{"formula": "Si(100)-2×1 surface with one NH2 and one H per dimer and all NH2 groups aligned on one side of the row", "case": "reaction N-H* + GaMe3 → N-GaMe2* + CH4 (first ligand exchange), slab area 1.18 nm² per cell", "xc": "HSE06-D3(BJ)//r2SCAN+rVV10", "remark": "r2SCAN+rVV10 missed its lab check on barriers", "activation barrier (from the adsorbed state) [eV]": 1.35, "transition-state energy (relative to the separated reactants) [eV]": 0.31, "reverse barrier (from the adsorbed products) [eV]": 1.95, "overall barrier (largest rise from any state to a later one, desorption included) [eV]": 1.35}
{"formula": "clean monoclinic HfO2(001) surface", "case": "etch step CCl4(g) → CCl3 (near the surface, with no covalent bond to it) + Cl (on 2 Hf), where the CCl3 is held as a cation (CCl4 breaking its C-Cl bond), 1.06 nm^2 surface supercell", "xc": "r2SCAN+rVV10", "remark": "not checked against measurements; the surface is metastable, as it has a lower form", "activation barrier (from the adsorbed state) [eV]": 0.53, "transition-state energy (relative to the separated reactants) [eV]": -0.16, "overall barrier (largest rise from any state to a later one) [eV]": 0.53}
{"formula": "amorphous Si3N4 with 4.3 NH2 and 4.3 NH per nm²", "case": "reaction N-H* + Si(nPr)(OMe)3 → N-Si(nPr)(OMe)2* + MeOH (Si(nPr)(OMe)3 = trimethoxy(propyl)silane), 1.16 nm² cell", "xc": "ωB97M-V//r2SCAN+rVV10", "remark": "r2SCAN+rVV10 missed its lab check on barriers; its edge-sharing tetrahedra may be unusually reactive; one patch of a glass that a learned potential made; the slab has a lower form", "activation barrier (from the adsorbed state) [eV]": 1.48, "transition-state energy (relative to the separated reactants) [eV]": 0.47}
{"formula": "clean Ge(001)-2×1", "case": "reaction Si (adatom) + Ge (top layer) → Si (top layer) + Ge (adatom) (an adatom's exchange into the top layer), 2.56 nm² cell", "xc": "RPBE//r2SCAN+rVV10", "remark": "not checked against measurements", "activation barrier [eV]": 0.67, "reverse barrier [eV]": 0.87}
{"formula": "SiO2(101) (α-cristobalite, 4.9 F/nm²)", "case": "etch step (*O)SiF3 + HF(g) → *OH + SiF4(g) (HF breaking the last Si-O back bond; once the site has reacted with 2 HF), supercell cross-section 1.63 nm²", "xc": "HSE06-D3(BJ)//r2SCAN+rVV10", "remark": "r2SCAN+rVV10 missed its lab check on barriers", "activation barrier (from the adsorbed state) [eV]": 1.28, "transition-state energy (relative to the separated reactants) [eV]": 0.97, "reverse barrier (from the adsorbed products) [eV]": 1.37, "overall barrier (largest rise from any state to a later one, desorption included) [eV]": 1.28}
{"formula": "pristine Mo(110)", "case": "reaction C6H9* + H2O → hexyne + OH* at a full inhibitor layer of 3-hexyne (bound by hexyne → C6H9* + ½ H2; 3.3 per nm²), simulation cell cross-section 1.54 nm²", "xc": "rev-vdW-DF2//r2SCAN+rVV10", "remark": "r2SCAN+rVV10 missed its lab check on layers' densities and losses", "activation barrier (from the adsorbed state) [eV]": 0.47, "transition-state energy (relative to the separated reactants) [eV]": 0.06, "reaction energy (from the separated reactants to the adsorbed products) [eV]": -0.93, "reaction energy (from the separated reactants to the separated products) [eV]": 1.03, "desorption energy of the gaseous product [eV]": 1.95}